Simulation summary

Y on Mo's site beside an adatom of H in free-standing monolayer 2H-MoS2 by rev-vdW-DF2 (remark: the same atoms are lower as another defect; not checked against measurements) -> formation energy when neutral (from hcp Y, H2 gas and bcc Mo) 1.21 eV